Computed values

With HSE06 on r2SCAN geometries, we obtain for Ca interstitial in a-Si₃N₄ (charge +2, Fermi level at mid-gap, mean over cells' lowest sites) (remark: not checked against measurements; a learned potential made the glass; the guest binds to a flaw of the glass in some cells) a solution energy referenced to the isolated Ca atom of -3.38 eV.

With optB86b-vdW on r2SCAN geometries, we obtain for Mo(Si) in Ti₅Si₃ (P6₃/mcm) (rich limits set by the pure elements or spontaneous vacancies, ignoring other compounds) (remark: not checked against measurements) a defect formation energy of dissolved Mo, Ti-rich chemical potentials, bulk Mo reference of 0.92 eV and a defect formation energy of dissolved Mo, Si-rich chemical potentials, bulk Mo reference of 2.99 eV.

Calculations on Li interstitial in a-LaAlO₃ (charge +1, Fermi level at mid-gap, mean over cells' lowest sites) with HSE06 on r2SCAN geometries (remark: not checked against measurements; a learned potential made the glass) yield a solution energy referenced to the isolated Li atom of -3.51 eV.

Calculations on Ta(Re) in Re (P6₃/mmc) with PBEsol on r2SCAN geometries (remark: not checked against measurements) yield an E_sol(Ta) vs. bulk Ta of 0.48 eV.

Calculations on Co(N) in Ti₂N (P4₂/mnm) with RPBE on r2SCAN geometries (remark: not checked against measurements) yield a solution energy of Co relative to bulk Co and N₂ of 5.32 eV.

Calculations on Cu on B's site in ZrB2 (P6/mmm) (rich limits set by the pure elements or spontaneous vacancies, ignoring other compounds) with PBEsol on r2SCAN geometries (remark: not checked against measurements; may not be converged with the cell's size) yield a defect formation energy of dissolved Cu, Zr-rich chemical potentials, bulk Cu reference of 0.89 eV and a defect formation energy of dissolved Cu, B-rich chemical potentials, bulk Cu reference of 2.51 eV.

With r2SCAN+rVV10, we obtain for one H2 molecule in OH-containing amorphous SiO₂ (OH/Si molar ratio 1/6, cell composition Si₃₆O₇₅H₆) (at one cell's lowest site, centred 2.58 Å from the nearest atom of the undisturbed glass, closest contact H to H 2.48 Å) (remark: not checked against measurements; the glass is a bond-switching model) an incorporation energy E_inc (free-gas reference, negative means bound) of -0.13 eV and a ΔZPE of dissolution of 0.06 eV.

Calculations on interstitial H in RhAl (Pm-3m) (most stable site, H next to 2 Rh, H taken from H2 gas) with PBEsol on rescaled r2SCAN geometries (remark: not checked against measurements) yield a heat of solution without zero-point correction of 1.16 eV and an impurity solution energy after r2SCAN zero-point correction of 1.21 eV.

With r²SCAN, we obtain for H trapped at a vacancy of Ni in Ni3Al (Pm-3m) (H next to 5 Ni, including the vacancy's formation, H taken from H2 gas, removed Ni referred to the pure element) (remark: not checked against measurements; run without spin, though r2SCAN would give the crystal moments) a heat of solution without zero-point correction of 0.94 eV and a ZPE-corrected solution energy of 0.97 eV.

Calculations on Sc interstitial in a-Al₂O₃ (charge +3, Fermi level at mid-gap, mean over cells' lowest sites) with r²SCAN (remark: not checked against measurements; a learned potential made the glass) yield an insertion energy relative to bulk Sc of -3.34 eV and a solution energy referenced to the isolated Sc atom of -7.35 eV.

Calculations on a-SiO₂ of ordinary density, built by bond switching, containing one interstitial Na atom (charge 0, mean over cells' lowest sites) with PBEsol on r2SCAN geometries (remark: not checked against measurements; the glass is a bond-switching model; charge or spin leaves the guest in some cells) yield an insertion energy relative to bulk Na of 0.65 eV and a solution energy referenced to the isolated Na atom of -0.50 eV.

With RPBE on r2SCAN geometries, we obtain for Ag(Ir) in Ir (Fm3̄m) (remark: not checked against measurements) an E_sol(Ag) vs. bulk Ag of 1.51 eV.